Pt₄SSe₄Te₃ (space group P3m1, trigonal), neutral Pt-site vacancy (V_Pt) (next to 6 Te), 36 atoms/cell by PBE+D3(BJ) => average outward relaxation of the first-neighbor shell around the defect -0.100 angstrom, displacement d_max of the most displaced host atom 0.123 angstrom
HfTa₂NbC₄ (space group I4/mmm, tetragonal), neutral Hf-site vacancy (V_Hf), 32 atoms/cell by DFT-PBEsol => average outward relaxation of the first-neighbor shell around the defect 0.003 angstrom, displacement d_max of the most displaced host atom 0.086 angstrom
ordered Hf₀.₂₅Ti₀.₇₅O₂ (space group Cmmm, orthorhombic), neutral O-site vacancy (V_O) (site 3 of 3), 24 atoms/cell by DFT-PBEsol => average outward relaxation of the first-neighbor shell around the defect 0.375 angstrom, displacement d_max of the most displaced host atom 0.440 angstrom
monoclinic BiSbO4 (space group C2/c), neutral Sb-on-Bi antisite, 36-atom cell by DFT-PBE => average outward relaxation of the first-neighbor shell around the defect -0.023 angstrom, displacement d_max of the most displaced host atom 0.090 angstrom
PdSeS (space group P2₁/c, monoclinic), neutral Se-site vacancy (V_Se), 24 atoms/cell by rev-vdW-DF2 => average outward relaxation of the first-neighbor shell around the defect -0.236 angstrom, displacement d_max of the most displaced host atom 0.637 angstrom
ordered Ga₀.₆₂₅Al₀.₃₇₅As (space group P3m1, trigonal), neutral Ga-site vacancy (V_Ga) (site 3 of 5), 48 atoms/cell by DFT-PBE => average outward relaxation of the first-neighbor shell around the defect -0.225 angstrom, displacement d_max of the most displaced host atom 0.339 angstrom
Hf₂ZrTiO₈ (space group Pm, monoclinic), neutral Hf-site vacancy (V_Hf) (site 1 of 2), 24 atoms/cell by DFT-PBEsol => average outward relaxation of the first-neighbor shell around the defect 0.229 angstrom, displacement d_max of the most displaced host atom 1.352 angstrom
B-niobium(V) oxide (space group C2/c, monoclinic), neutral O-site vacancy (V_O) (next to 3 Nb), 28 atoms/cell by DFT-PBE => average outward relaxation of the first-neighbor shell around the defect 0.048 angstrom, displacement d_max of the most displaced host atom 0.211 angstrom
RuCuAl (space group Fmmm, orthorhombic), neutral Ru on the Al site (Ru_Al), 24 atoms/cell by DFT-PBE => average outward relaxation of the first-neighbor shell around the defect 0.092 angstrom, displacement d_max of the most displaced host atom 0.693 angstrom
Mo₄S₄Se₃Te (space group P3m1, trigonal), neutral Se-site vacancy (V_Se) (site 1 of 3), 36 atoms/cell by PBE+D3(BJ) => average outward relaxation of the first-neighbor shell around the defect -0.021 angstrom, displacement d_max of the most displaced host atom 0.043 angstrom
Pt3TeSe5 (space group Cm), neutral Pt vacancy (next to 6 Se), 27-atom cell by PBE+D3(BJ) (remark: doubtful: the cell, or its vacuum, may be too small for this result) => average outward relaxation of the first-neighbor shell around the defect 0.118 angstrom, displacement d_max of the most displaced host atom 0.363 angstrom
RuIr (space group P4/mmm, tetragonal), neutral Ir-site vacancy (V_Ir), 32 atoms/cell by DFT-PBE => average outward relaxation of the first-neighbor shell around the defect -0.025 angstrom, displacement d_max of the most displaced host atom 0.035 angstrom
maldonite (Au₂Bi), neutral Au on the Bi site (Au_Bi), 24 atoms/cell by DFT-PBE => average outward relaxation of the first-neighbor shell around the defect -0.053 angstrom, displacement d_max of the most displaced host atom 0.120 angstrom
Pb₄S₂SeTe (space group R3m, rhombohedral), neutral Pb-site vacancy (V_Pb) (next to 6 S), 32 atoms/cell by DFT-PBE => average outward relaxation of the first-neighbor shell around the defect 0.195 angstrom, displacement d_max of the most displaced host atom 0.278 angstrom
Ga4AlAs5 (space group Cm), neutral As vacancy (site 1 of 5), 30-atom cell by DFT-PBE => average outward relaxation of the first-neighbor shell around the defect -0.222 angstrom, displacement d_max of the most displaced host atom 0.438 angstrom
Li2TaNbO6 (space group R3), neutral Ta vacancy, 40-atom cell by DFT-PBE => average outward relaxation of the first-neighbor shell around the defect 0.305 angstrom, displacement d_max of the most displaced host atom 0.681 angstrom